HSE06 on r2SCAN geometries predicts that an O atom (bonded to 4 Zn; 3.60 Å from the defect) at interstitial H (charge -1; as H on metal; nearest metals Zn at 1.6 Å, Ga at 1.7 Å, Ga at 3.1 Å, Zn at 3.2 Å and Zn at 3.4 Å) in amorphous oxide of Ga and Zn in the atomic ratio 1:5 (remark: such values missed their lab check; a learned potential made the glass; usually not the lowest form at this charge) has a ¹⁷O quadrupolar coupling constant C_Q of -2.40 MHz.

HISS predicts that interstitial F next to interstitial O in diamond cubic Si [Fd-3m] (net spin 1 μB at charge 0 and 0 μB at charge -1, in a metastable form at charge -1) (remark: one charge is never the lowest (negative U); one charge would lose its carrier to a band; such values missed their lab check) has an emission bandwidth at 0 K for hole capture by a center of charge -1 of 0.17 eV.

PBEsol gives Mg-doped polar orthorhombic HfO2 (Pca2₁) with Mg on 6.25% of cation sites and charge-compensating vacancies on 3.12% of O sites (Hf30Mg2O62 SQS (one configuration), (111) film, in-plane strain -2% biaxial, single domain, long axis labelled 1, polarization axis labelled 3 with its sense taken from the fluorite parent) (remark: not checked against measurements) an elastic tensor component C11 of 393 GPa, an elastic tensor component C22 of 392 GPa, an elastic tensor component C33 of 396 GPa, an elastic tensor component C23 of 140 GPa, an elastic tensor component C13 of 131 GPa and an elastic tensor component C12 of 164 GPa.

rev-vdW-DF2 predicts that the reaction CHC(O)CCHCO* → CHC(O)CCHC* + O* on Ir(100) (remark: not checked against measurements) has a ΔrE for separately adsorbed species of 0.08 eV.

r2SCAN+rVV10 predicts that a C atom (in C2H6Al; bonded to 3 H and Al; one of 2 alike) of the adsorbed product of the step S-H* + AlMe3 → S-AlMe2* + CH4 on Ge(100)(2×1) with 0.5 ML SH and 0.5 ML H paired on each dimer, with SH confined to one side of the row (at a coverage of 0.78/nm²) (remark: the product may have lower forms) has a C–H bond length of 1.09 Å, a C–Al bond length of 1.95 Å and a height above the topmost non-hydrogen atom of the adsorbate-free surface of 2.6 Å.

r2SCAN predicts that a Ga atom (bonded to 4 O; 3.37 Å from the defect) at an O vacancy with one H 2.3 Å away (charge -1; as H on metal; the missing O was bonded to 3 Ga; the metals nearest to the vacant site are Ga at 1.0 Å, Ga at 1.7 Å, Ga at 3.0 Å, Ga at 3.5 Å and Ga at 3.6 Å) in amorphous form of Ga2O3 (remark: such values missed their lab check; a learned potential made the glass; metals trap two of the electrons; includes a lasting rearrangement of the glass; the sign means little, as η is near 1) has a ⁷¹Ga quadrupolar coupling constant C_Q of -17.7 MHz and an electric-field-gradient (EFG) asymmetry η of 0.92.

PBEsol on rescaled r2SCAN geometries gives an excess oxygen atom in a-Ti60Ni40 (in one cell, at the highest saddle of the easiest endless path, with nearby atoms Ti 1.93, Ni 1.96, Ti 1.97, Ti 2.08 Å away, without zero-point energy) (remark: not checked against measurements; for H in metallic glasses such barriers are mostly above the measured ones; a learned potential made the glass) an energy barrier to permeation per permeating atom measured from gas-phase O2 (S = 1) of -3.80 eV and an energy barrier to diffusion E_diff of 1.91 eV.

RPBE//rev-vdW-DF2 gives the reaction Al(CH3)2Cl* → Al(CH3)Cl* + CH3* on Al/Co-terminated CoAl(110) precovered with 6.6 Cl per nm² (0.91 nm² cell) (remark: an adsorbed state may be short-lived; may include the slab's own magnetism; the program warned about an electronic state; the layer rearranges into a higher form than its reference, and a lower one may exist; the reactant is unbound in this method, so this means little) an activation barrier relative to the adsorbed reactant of 0.40 eV.

PBEsol on HSE06 geometries predicts that nickel substituting for titanium (NiTi) in anatase (TiO2) (charge +1, spin 1/2, about Cs symmetry, nucleus: O with 1 Ni at 1.88 Å and 2 Ti at 1.96 to 1.99 Å, 2.6 Å from the atom with the most spin, mean of 2 alike) (remark: a lower, rearranged state exists) has an a_iso(¹⁷O) of -3.81 MHz, an anisotropic part b of the ¹⁷O hyperfine interaction (A∥ = a_iso + 2b) of -5.48 MHz, a nuclear quadrupole coupling constant of ¹⁷O of -6.52 MHz and a spin density integrated over the atom's Voronoi cell of 0.026 electrons.

TASK on r2SCAN+rVV10 geometries gives a shorted capacitor of polar (Pca21) Hf0.5Zr0.5O2 (001) between Si-ended CoSi2(001) electrodes (8 cation planes thick, ordered alloy, fluorite-type CoSi2 strained to fit the film, abrupt single-domain model, polarization counted from cubic fluorite, with 1/2 O added and 1/2 H added for each outermost cation at its top interface, at the top electrode) (remark: the same calculation in r2SCAN+rVV10 missed its lab check; the electrode is strained by up to 5.1%; an electrode reconstructed; electrons in the film probably pin an interface's barrier; includes any change in the interface's bonding) a ΔφBn on switching P from pointing toward the electrode to pointing away from it of 2.43 eV.

r2SCAN+rVV10 predicts that the ligand transfer Cl* + Hacnac → acnac* + HCl (acnac = 4-iminopent-2-en-2-olate), which hands acnac to a top Mg atom (originally bonded to 5 Cl) on MgCl2(10-14) facet (periodic surface cell, 1.56 nm² in area) has a Bader atomic charge of the reacting chlorine atom in the transition-state structure of -0.39 e, a Bader atomic charge of the reacting hydrogen atom in the transition-state structure of 0.35 e, a Bader atomic charge of the reacting oxygen atom in the transition-state structure of -1.35 e and a Bader atomic charge of the reacting nitrogen atom in the transition-state structure of -1.42 e.

r2SCAN gives an O atom (bonded to 3 In and 1 Zn; 2.97 Å from the defect) at interstitial H (charge -1; as a hydroxyl; nearest metals Zn at 2.5 Å, Zn at 2.6 Å, In at 2.7 Å, In at 2.8 Å and In at 2.9 Å) in amorphous oxide of In and Zn in the atomic ratio 2:1 (remark: not checked against measurements; a learned potential made the glass; metals trap two of the electrons, and in HSE06 such forms are almost never as stable as charge +1; includes a lasting rearrangement of the glass; without the cell's charged background, about 0.2 eV higher per unit of positive charge; with the core hole its sign may differ) an initial-state O 1s core-level binding energy shift relative to the O average in the defect-free film of -0.34 eV and an initial-state O 1s core-level shift (CLS) from the same atom's binding energy in the pristine structure of -0.08 eV.